DFT results

Ti<sub>8</sub>AlC<sub>4</sub> (titanium aluminum carbide) [P6<sub>3</sub>/mmc, #194]; r2SCAN; shear modulus: 81 GPa; Young's modulus: 206 GPa
ordered MgTe<sub>0.25</sub>Se<sub>0.75</sub> [R-3m, #166]; r2SCAN+rVV10; shear modulus: 44 GPa; Young's modulus: 106 GPa
MgAl2SiN4 [I-42m]; r2SCAN; shear modulus: 120 GPa; Young's modulus: 301 GPa
LMP (LiMnPO<sub>4</sub>) [Cc, #9]; r2SCAN+U; shear modulus: 23 GPa; Young's modulus: 62 GPa
caesium tetrathiomolybdate (Cs<sub>2</sub>MoS<sub>4</sub>) [Pnma, #62]; r2SCAN+rVV10; shear modulus: 9 GPa; Young's modulus: 23 GPa
Li<sub>2</sub>GeTeO<sub>6</sub> [R3, #146]; r2SCAN; shear modulus: 39 GPa; Young's modulus: 103 GPa
CaLaCrTiO<sub>6</sub> [Pc, #7]; r2SCAN; shear modulus: 103 GPa; Young's modulus: 262 GPa
intermetallic LiNiSn [Pnma, #62]; r2SCAN; shear modulus: 28 GPa; Young's modulus: 71 GPa